DFT results

Task: estimate the PW91 result for NbNaO2 in R-3m.
Answer: formation energy from the elements -2.2 eV per atom

Task: estimate the DFT-PBEsol result for Li2SbVO6 in R-3 (in the Li2SbNbO6 lattice).
Answer: minimum optical phonon frequency ω_min at the Γ point (imaginary modes negative) 58.47 cm^-1

Task: estimate the DFT-PBEsol result for Sn2In2Au in I4/mmm.
Answer: density of states N(E) averaged over approximately EF ± 0.2 eV 0.424 states/eV per atom

Task: estimate the DFT-PBE result for ScBa2SbO6 in P4/mmm (P4/mmm site ordering, fraction of unlike pairs = 33%).
Answer: ΔE relative to the Fm-3m configuration 81.59 meV atom⁻¹

Q: What does DFT-PBEsol give for B1 InAs?
A: The density of states N(E) averaged over approximately EF ± 0.2 eV is 0.565 states/eV per atom and the ⟨vF⟩ is 8.501 10⁵ m/s.

Task: estimate the CHGNet 0.3.0 (machine-learned potential) result for ordered In0.5Ga0.5As0.5Sb0.5 in P3m1 (+4.5% [0001]/[1-100] shear strain).
Answer: strain energy 0.231 meV atom⁻¹ and shear stress 0.080 GPa

Experiment gives FePO4 (heterosite, Pnma) a formation enthalpy of -299.6 kcal/mol.
Task: estimate the DFT-PBEsol result for CrVO4-type FePO4 (remark: doubtful: it includes the strain energy of another functional's geometry).
Answer: formation energy from the elements -1.9 eV per atom

Task: estimate the DFT-PBEsol result for δ-MgB2H8 (biaxially strained by +1% in the (100) plane).
Answer: CBM effective mass 0.62 mₑ

Task: estimate the PET-OMat-S (machine-learned potential) result for Al5PAs3Sb in Imm2.
Answer: cell volume per atom 24 A^3/atom

Q: What does PET-OMAD-S (machine-learned potential) give for ordered Ba0.5Ca0.5TiO3 in Amm2 (biaxially strained by +1% in the (001) plane)?
A: The strain energy is 2.510 meV atom⁻¹ and the mean in-plane normal stress in the tension-positive convention is 3.279 GPa.

Q: What does PET-OMAD-S+D3(BJ) (machine-learned potential) give for InGaSe2 in P-6m2?
A: The cell volume per atom is 25 A^3/atom.

Q: What does PW91 give for Al2NP in P3m1 (+2.4% strain along the [1-100] axis, no transverse cell relaxation)?
A: The strain energy is 4.851 meV atom⁻¹ and the uniaxial normal stress (compression negative) is 4.106 GPa.